DFT results

r2SCAN+U run on Ti2NiO5(100) surface [Cmcm, No. 63], Ti2NiO5-terminated, with Ti2NiO5 beneath finished: specific surface energy = 0.9 J m⁻²
DFT (r2SCAN) run on ordered Ba0.75Sr0.25F2(102) surface [I4/mmm, No. 139], Ba3SrF8-terminated, with Ba3SrF8 beneath finished: specific surface energy = 0.5 J m⁻²
DFT (r2SCAN) run on Ru2SmGe2(001) surface [I4/mmm, No. 139], terminated by a half layer of Sm, with Ge beneath finished: specific surface energy = 1.3 J m⁻²
DFT (r2SCAN) run on ZnAu3Mg2(100) surface [P4/mmm, No. 123], terminated by a half layer of Mg2Zn, with 3 Au beneath finished: specific surface energy = 1.2 J m⁻²
r2SCAN+rVV10 run on InSiTe3(10-11) surface [P-31m, No. 162], Te-terminated, with In beneath finished: specific surface energy = 0.3 J m⁻²
DFT (r2SCAN) run on Sr-åkermanite (distrontium magnesium disilicate), (100) facet, O-terminated, with Sr beneath finished: specific surface energy = 1.5 J m⁻²
DFT (r2SCAN) run on ZrCu2Na2S4(001) surface [C2/m, No. 12], Na-terminated, with S beneath finished: specific surface energy = 0.3 J m⁻²
DFT (r2SCAN) run on AlGaPd2Sr(100) surface [P4/nmm, No. 129], AlGaPd2Sr-terminated, with AlGaPd2Sr beneath finished: specific surface energy = 1.0 J m⁻²
DFT (r2SCAN) run on Th3Tl5 [Cmcm], (110) surface, ending in half a plane of Tl over Th finished: specific surface energy = 0.9 J m⁻²
r2SCAN+U run on RbMnF4·H2O(101) surface [C2/c, No. 15], Rb-terminated, with FH beneath finished: specific surface energy = 0.3 J m⁻²
r2SCAN+U run on MoCoSr2O6(10-1) surface [P-1, No. 2], terminated by a half layer of Co, with SrO2 beneath finished: specific surface energy = 1.1 J m⁻²
DFT (r2SCAN) run on IrYSi3(100) surface [I4mm, No. 107], IrYSi3-terminated, with IrYSi3 beneath finished: specific surface energy = 1.3 J m⁻²
DFT (r2SCAN) run on ZnPtSc2(110) surface [Fm-3m, No. 225], ZnPtSc2-terminated, with ZnPtSc2 beneath finished: specific surface energy = 1.3 J m⁻²
DFT (r2SCAN) run on barium zinc oxide (BaZnO2) [P3121, No. 152], (01-12) facet, O-terminated, with O and Zn beneath finished: specific surface energy = 0.8 J m⁻²
DFT (r2SCAN) run on In4Pd2Sc(100) surface [P4/mmm, No. 123], terminated by a half layer of PdIn2, with ScPdIn2 beneath finished: specific surface energy = 1.0 J m⁻²
DFT (r2SCAN) run on TaPdBa4O8(010) surface [Cmmm, No. 65], terminated by 2 O, with 2 Ba beneath finished: specific surface energy = 0.5 J m⁻²
DFT (r2SCAN) run on CuLaCaSe2S(010) surface [Cmcm, No. 63], Ca-terminated, with 2 Se beneath finished: specific surface energy = 0.5 J m⁻²
DFT (r2SCAN) run on TcP3(201) surface [Pnma, No. 62], P-terminated, with P, P and P beneath finished: specific surface energy = 1.6 J m⁻²
DFT (r2SCAN) run on MgIrP [P21/c], (010) surface, ending in MgIrP over MgIrP finished: specific surface energy = 1.2 J m⁻²
r2SCAN+rVV10 run on CuInSiTe4 [I-4], (100) surface, ending in half a plane of Te over half a plane of Te and CuInSi finished: specific surface energy = 0.5 J m⁻²
DFT (r2SCAN) run on lithiotantite (Ta3LiO8), (001) facet, O-terminated, with O beneath finished: specific surface energy = 0.9 J m⁻²
DFT (r2SCAN) run on GaNi2Ba(10-14) surface [R-3m, No. 166], Ni-terminated, with BaGa beneath finished: specific surface energy = 0.9 J m⁻²
DFT (r2SCAN) run on monoclinic Cr3Se4(100) surface, Cr-terminated, with Se beneath finished: specific surface energy = 0.4 J m⁻²
DFT (r2SCAN) run on PdHfGe(11-3) surface [P21/m, No. 11], PdGe3-terminated, with 2 Hf beneath finished: specific surface energy = 1.7 J m⁻²
DFT (r2SCAN) run on Ru2TaSc(001) surface [P4/mmm, No. 123], terminated by a half layer of Sc, with Ru beneath finished: specific surface energy = 2.6 J m⁻²
DFT (r2SCAN) run on Rh5Mg2GeB2(100) surface [P4/mbm, No. 127], Rh-terminated, with Mg beneath finished: specific surface energy = 2.1 J m⁻²
DFT (r2SCAN) run on GaBaGe(10-10) surface [P63/mmc, No. 194], terminated by a half layer of Ba, with GaGe beneath finished: specific surface energy = 0.8 J m⁻²
DFT (r2SCAN) run on CoFe7(10-11) surface [R-3m, No. 166], terminated by a half layer of Fe, with Fe, Fe, Fe and Co beneath finished: specific surface energy = 2.7 J m⁻²
DFT (r2SCAN) run on Pb3Ca(111) surface [Pm-3m, No. 221], Pb3Ca-terminated, with Pb3Ca beneath finished: specific surface energy = 0.5 J m⁻²
DFT (r2SCAN) run on Y2CaS4(001) surface [Pnma, No. 62], S-terminated, with Y beneath finished: specific surface energy = 0.5 J m⁻²
DFT (r2SCAN) run on Ga2NiZr(110) surface [I4mm, No. 107], terminated by a half layer of Ni2Ga4, with Zr beneath finished: specific surface energy = 1.6 J m⁻²
r2SCAN+U run on TiCu3O4(11-1) surface [P2/m, No. 10], O-terminated, with O and Cu3Ti beneath finished: specific surface energy = 0.7 J m⁻²